Ge3Si5C8 (space group P3m1, No. 156) by r2SCAN+rVV10 => energy of formation 0.5 eV per atom
C8H8BrNO2 (space group P21, No. 4), at a pressure of 2 GPa by rVV10 (remark: without LO-TO splitting) => top optical phonon 3498 cm⁻¹
Cu2Sn3ZnO6 (space group P4mm, No. 99), keeping the Cd2Sn3ZnO6 lattice by DFT (r2SCAN) => density of states within about 0.4 eV of the Fermi level 0.278 states/eV per atom
Mg7MnO8 (space group P4/mmm, No. 123) by DFT-PBEsol => volume 10 Å³ per atom